Calculated properties

formula & system & theory & remark & result \\
\hline
gaseous CHClI2 & name: chlorodiiodomethane & ωB97M-V without VV10//ωB97X-D3(BJ) & - & dipole moment 0.79 D \\
gaseous WO2(OMe)2 & - & PBE0-D3(BJ) & - & dipole moment 3.55 D; highest occupied molecular orbital (HOMO) energy -8.57 eV; theoretical frontier orbital energy gap 7.41 eV; zero-point energy (ZPE) 237.0 kJ/mol; absolute entropy at 298 K (standard state) 424 J/(mol K); harmonic wavenumber of the most intense infrared absorption 1143 cm⁻¹ \\
isolated neutral Mo–Tc atom pair & lowest electronic state found, positive if the Tc end is positive & scalar-relativistic r2SCAN & - & dipole moment with the atoms 1.3 Å apart -0.36 D; dipole moment with the atoms 1.4 Å apart -0.37 D; dipole moment with the atoms 1.5 Å apart -0.41 D; dipole moment with the atoms 1.6 Å apart -0.27 D; dipole moment with the atoms 1.8 Å apart -0.31 D; dipole moment with the atoms 2 Å apart -0.44 D \\
gaseous Cu(mmp) & mmp: 1-methoxy-2-methyl-2-propoxo & PBE0-D3(BJ) & - & dipole moment 4.23 D; highest occupied molecular orbital (HOMO) energy -5.69 eV; theoretical frontier orbital energy gap 3.73 eV; zero-point energy (ZPE) 414.6 kJ/mol; absolute entropy at 298 K (standard state) 418 J/(mol K); harmonic wavenumber of the most intense infrared absorption 1155 cm⁻¹ \\
gaseous Nb(CH3O)4(HCHO) & - & ωB97X-D3(BJ) & - & dipole moment 0.62 D \\
gaseous [ZnMeI]2 & - & PBE0-D3(BJ) & - & dipole moment 0.01 D; highest occupied molecular orbital (HOMO) energy -7.29 eV; theoretical frontier orbital energy gap 6.37 eV; zero-point energy (ZPE) 190.5 kJ/mol; absolute entropy at 298 K (standard state) 501 J/(mol K); harmonic wavenumber of the most intense infrared absorption 714 cm⁻¹ \\
isolated neutral Li–Cd atom pair & lowest electronic state found, positive if the Cd end is positive & scalar-relativistic r2SCAN & - & dipole moment with the atoms 0.35 Å apart -1.13 D; dipole moment with the atoms 0.4 Å apart -1.21 D; dipole moment with the atoms 0.45 Å apart -1.33 D; dipole moment with the atoms 0.5 Å apart -1.51 D; dipole moment with the atoms 0.6 Å apart -2.27 D; dipole moment with the atoms 0.7 Å apart -3.48 D \\
gaseous Al(OH)2 & name: dihydroxoaluminium & ωB97M-V without VV10//ωB97X-D3(BJ) & - & dipole moment 2.49 D \\
gaseous TaMeCl2 & name: dichloro(methyl)tantalum & ωB97M-V without VV10//ωB97X-D3(BJ) & a ground state's spin is unsure & dipole moment 0.69 D \\
an isolated pair of neutral Tc and Sb atoms & lowest electronic state found, positive if the Sb end is positive & scalar-relativistic r2SCAN & - & dipole moment with the atoms 0.8 Å apart 1.78 D; dipole moment with the atoms 0.9 Å apart 1.85 D; dipole moment with the atoms 1 Å apart 0.49 D; dipole moment with the atoms 1.1 Å apart 0.55 D; dipole moment with the atoms 1.2 Å apart 0.39 D; dipole moment with the atoms 1.3 Å apart 0.74 D \\
gaseous CaMe2 & - & PBE0-D3(BJ) & - & dipole moment 4.92 D; highest occupied molecular orbital (HOMO) energy -5.28 eV; theoretical frontier orbital energy gap 3.71 eV; zero-point energy (ZPE) 170.6 kJ/mol; absolute entropy at 298 K (standard state) 336 J/(mol K); harmonic wavenumber of the most intense infrared absorption 3053 cm⁻¹ \\
gaseous [Cu(NH2)]2 & - & PBE0-D3(BJ) & - & dipole moment 0.00 D; highest occupied molecular orbital (HOMO) energy -5.30 eV; theoretical frontier orbital energy gap 3.93 eV; zero-point energy (ZPE) 138.1 kJ/mol; absolute entropy at 298 K (standard state) 321 J/(mol K); harmonic wavenumber of the most intense infrared absorption 697 cm⁻¹ \\
gaseous Al(OAc) & name: (acetato)aluminium & ωB97M-V without VV10//ωB97X-D3(BJ) & - & dipole moment 2.38 D \\
gaseous SnMe(OH)2 & name: dihydroxo(methyl)tin & ωB97M-V without VV10//ωB97X-D3(BJ) & - & dipole moment 1.76 D \\
an isolated pair of neutral K and Se atoms & lowest electronic state found, positive if the Se end is positive & scalar-relativistic r2SCAN & - & dipole moment with the atoms 1.1 Å apart 0.03 D; dipole moment with the atoms 1.2 Å apart -0.29 D; dipole moment with the atoms 1.3 Å apart -0.33 D; dipole moment with the atoms 1.4 Å apart 0.04 D; dipole moment with the atoms 1.5 Å apart 0.42 D; dipole moment with the atoms 1.6 Å apart -1.85 D \\
gaseous AlH3(CO) & - & PBE0-D3(BJ) & - & dipole moment 1.93 D; highest occupied molecular orbital (HOMO) energy -8.32 eV; theoretical frontier orbital energy gap 6.13 eV; zero-point energy (ZPE) 70.0 kJ/mol; absolute entropy at 298 K (standard state) 284 J/(mol K); harmonic wavenumber of the most intense infrared absorption 704 cm⁻¹ \\